PtPdSe4 [P21/c], +3% isotropic strain within the (001) plane / r2SCAN+rVV10 / maximum distance from Pd to its first-shell neighbors: 2.489 Å / (001) out-of-plane strain: -5.076 %
Cs3RbPd2Te4 [C2], external pressure of 4 GPa / r2SCAN / maximum distance from Pd to its first-shell neighbors: 2.641 Å / ΔV/V: -12.42 %
SrPdO3 [C2/m], -1% isotropic strain within the (010) plane / r2SCAN / maximum distance from Pd to its first-shell neighbors: 2.019 Å / (010) out-of-plane strain: 0.690 %
Pd2Cl5F3 [Cm], -3.6% biaxial strain in the (001) plane / r2SCAN / maximum distance from Pd to its first-shell neighbors: 2.435 Å / (001) out-of-plane strain: 4.276 %
Pd6CuAu2Zn3 [Cmmm], external pressure of 10 GPa / r2SCAN / maximum distance from Pd to its first-shell neighbors: 3.103 Å / ΔV/V: -5.186 %